DFT results

monoclinic HfO<sub>2</sub> [P2<sub>1</sub>/c, #14], Sc<sub>Hf</sub>-Si<sub>Hf</sub> complex, most favourable atomic arrangement for each defect charge by HSE06 (remark: not checked against measurements) => change in charged-state formation energy at E<sub>F</sub> = VBM, q = -1, hydrostatic ΔV/V = -1.5% 15 meV, change in charged-state formation energy at E<sub>F</sub> = VBM, q = -1, hydrostatic ΔV/V = +1.5% -6 meV, ΔE<sub>form</sub> (-2% biaxial strain, (001) plane, q = -1, E<sub>F</sub> at VBM) -158 meV, ΔE<sub>form</sub> (+2% biaxial strain, (001) plane, q = -1, E<sub>F</sub> at VBM) 2 meV, change in defect formation energy at -1% strain under uniaxial stress along [100], charge state -1, Fermi level at the VBM 83 meV, change in defect formation energy at +1% strain under uniaxial stress along [100], charge state -1, Fermi level at the VBM -90 meV
indium phosphide InP, Mg<sub>In</sub>-P<sub>In</sub> complex, charge -1, C1 symmetry, local vibrational mode: the 4th highest of 14 found about its light atoms by r²SCAN (remark: further local modes may be missing; may lie within the host's longitudinal optical band) => mode frequency (harmonic) 353 cm-1, ω<sub>harm</sub> (²⁶Mg substituted for ²⁴Mg at the defect Mg) 349 cm-1
interfacial N dangling bond backed by three Ga, with F added, in Si<sub>3</sub>N<sub>4</sub> on the polar faces of GaN, depth 1.0 Å in the GaN, N-polar (000-1) face against Si<sub>3</sub>N<sub>4</sub>, interface 2 by TASK (remark: one site in one model; a lower structure may be missing; the passivant doesn't stay bonded at the defect; the defect moves or rebonds away from this site; a nearby site is lower; a lower state of another sort isn't counted; its depth differs with its charge; the same calculation in HSE06 missed its lab check) => (0/-1) charge transition level above the VBM of GaN 0.43 eV
a shorted capacitor of tetragonal (P4mm) PbZr0.5Ti0.5O3 (001) between Ag(001) electrodes, 16 cation planes thick, ending in (Zr,Ti)O2 below and PbO above, ordered alloy, fcc Ag strained to fit the film, single domain, polarized toward the top interface, planes counted from the interface that the polarization points away from by r2SCAN+rVV10 (remark: not checked against measurements) => Bader charge averaged over the cations in cation plane 7 2.46 e, Bader charge averaged over the cations in cation plane 8 1.40 e, Bader charge averaged over the cations in cation plane 9 2.46 e, Bader charge averaged over the cations in cation plane 10 1.40 e, Bader charge averaged over the cations in cation plane 11 2.46 e, Bader charge averaged over the cations in cation plane 12 1.40 e
alpha-Al2O3 [R-3c], W on Al's site, net spin 0 μB at charge -3 and 1 μB at charge -4 by r²SCAN (remark: one charge is never the lowest (negative U); a lower electronic state was found; an unsure charge correction; other motions may carry the capture; one vibration describes it poorly; a lower state was found; from an extrapolated curve; such barriers missed their lab check, and real ones can be far lower) => hole capture barrier from Marcus theory (initial charge state -4) 1.80 eV
clean (-111) surface of monoclinic ZrO<sub>2</sub>, ordered monolayer of the carboxylic acid C8H8O2 (R-COOH → RCOO* + H*, R = benzyl, H* on a surface anion), packing density 2.25 molecules/nm², 1 per supercell by rev-vdW-DF2 (remark: this kind of calculation missed its lab check) => height of the monolayer's topmost atom above that of the uncoated surface, excluding hydrogen atoms 3.4 Å
aluminum nitride AlN, B<sub>Al</sub>-V<sub>Al</sub> complex, defect charge -3, C1 point symmetry by RPBE at r2SCAN's lattice (remark: the structure may be metastable in r2SCAN) => shortest B–N bond length at the defect 1.516 Å
stepped Au(100) surface with a single Ag adatom at a close-packed step by transition-state theory on RPBE with r2SCAN+rVV10's prefactor (remark: the same calculation in r2SCAN+rVV10 missed its lab check on barriers; the prefactor is assumed, and may be tenfold off) => step-edge exchange rate per path for adatom descent at 25 °C 75000 s⁻¹, step-edge exchange rate per path for adatom descent at 100 °C 2.5e+06 s⁻¹, step-edge exchange rate per path for adatom descent at 250 °C 1.3e+08 s⁻¹, step-edge exchange rate per path for adatom descent at 400 °C 1.2e+09 s⁻¹
amorphous In-Zn-O with In:Zn = 5:1, O atom (bonded to 3 In and 1 Zn at 2.04 to 2.45 Å), quenched, defect-free, sample ID 4 by r²SCAN (remark: such values missed their lab check; a learned potential made the glass) => NQCC C_Q for ¹⁷O 4.34 MHz, electric-field-gradient (EFG) asymmetry η 0.16
reaction SiH<sub>3</sub>CH<sub>3</sub>* → SiH<sub>2</sub>CH<sub>3</sub>* + H* on Ni/Si-terminated NiSi(111) precovered with 1.9 (Cp) per nm², simulation cell of 1.54 nm² in the surface plane by harmonic transition-state theory on r2SCAN+rVV10//rev-vdW-DF2 (remark: the same calculation in rev-vdW-DF2 missed its lab check on clean surfaces' barriers; an adsorbed state may be short-lived) => log₁₀ of the forward rate constant k<sub>f</sub> (s⁻¹) at 200 °C 10.6, log₁₀ of the forward rate constant k<sub>f</sub> (s⁻¹) at 300 °C 10.6, log₁₀ of the forward rate constant k<sub>f</sub> (s⁻¹) at 400 °C 10.6
cubic SrTiO<sub>3</sub> (Pm-3m) with Ge/(Ge+Ti) = 6.25% (1.0×10²¹ cm⁻³), periodic dopants in charge state q = 0, undoped lattice parameters from r2SCAN, w/o SOC by LAK on r2SCAN geometries (remark: not checked against measurements) => free carriers per dopant in the host bands 0.00
alpha-quartz SiO2 [P3221], As on Si's site next to C on O's site, net spin 0 μB at charge +1 and 1 μB at charge 0 by DD-r2SCAN (remark: it has rearranged away from the named sites; the same atoms are lower as another defect) => charge-state transition level (+1/0) referenced to the VBM 4.48 eV, charge-state transition level (+1/0) under the CBM 6.10 eV
ligand redistribution MoH(O)<sub>2</sub>Cl(g) + SiH<sub>4</sub>(g) → MoH<sub>2</sub>(O)<sub>2</sub>(g) + SiH<sub>3</sub>Cl(g) by ωB97X-D3(BJ) => reaction entropy ΔS<sub>r</sub> (298 K, 1 bar) 6.3 J/(mol K), zero-point energy correction to the reaction enthalpy 1.1 kJ/mol
tetragonal (P42/nmc) Hf0.5Zr0.5O2 with Al on 12.5% of the cation sites and compensating vacancies on 3.12% of the O sites, clamped to the polar phase's (111) plane at 0% biaxial strain, in its own lowest orientation, one quasi-random Hf14Zr14Al4O62 cell by HSE06 on r2SCAN+rVV10 geometries (remark: not checked against measurements; the polar phase is strongly distorted; a more distorted form of the stress-free polar phase is lower; the tetragonal cell is distorted, and is tetragonal only on average) => highest occupied level relative to that of the polar Pca2_1 film, aligned at the anions 0.01 eV, conduction band edge relative to that of the polar Pca21 film, with levels aligned at the anions 0.53 eV
free-standing α-Al<sub>2</sub>O<sub>3</sub>(0001) slab (corundum, R-3c) with 7 cation layers, bare (2×2) cell, 1 Y_Al per 78 Å², dopants in the outermost cation layer, indexed on a 4.8 × 4.8 × 13.0 Å cell by r2SCAN+rVV10 (remark: not checked against measurements) => dopant-induced mean bond-vector change of cation layer 1 (layers counted from the face near the dopants) 0.13 Å, dopant-induced mean bond-vector change of cation layer 2 (layers counted from the face near the dopants) 0.03 Å, dopant-induced mean bond-vector change of cation layer 3 (layers counted from the face near the dopants) 0.01 Å, dopant-induced mean bond-vector change of cation layer 4 (layers counted from the face near the dopants) 0.01 Å, dopant-induced mean bond-vector change of cation layer 5 (layers counted from the face near the dopants) 0.00 Å, dopant-induced mean bond-vector change of cation layer 6 (layers counted from the face near the dopants) 0.00 Å
clean (110) surface of molybdenum, band of the antisymmetric C-H stretch of CH3 bonded to O (2 modes per cell) at the reacting site before the step OMe* → H2C=O* + H* (earlier: OMe is adsorbed alone), lateral cell size 1.1 nm² by r2SCAN+rVV10 => mean bond length ⟨r⟩ of the stretching bonds 1.093 Å, Cartesian interatomic force constant along the bond 30.0 eV/Å²